Calculated properties

amorphous InGaZnO4 (cooled at 270 K/ps), In atom (with a share of the trapped electrons; neighbours O at 2.12, 2.15, 2.30 and 2.31 Å; nearest metal Zn at 2.66 Å; 1.88 Å from the defect) at an O vacancy holding one H (charge -1; as H on metal; the missing O was bonded to 2 In, 1 Ga and 1 Zn; nearest metals In at 1.9 Å, Ga at 1.9 Å, Zn at 2.0 Å, In at 2.7 Å and Ga at 3.6 Å) by r2SCAN ΔSCF (remark: not checked against measurements; a learned potential made the glass; it may ionize in a larger cell; metals trap two of the electrons, and in HSE06 such forms are almost never as stable as charge +1; without the cell's charged background, about 0.2 eV higher per unit of positive charge) → In 3d core-level binding energy shift relative to the In average in the defect-free film -0.74 eV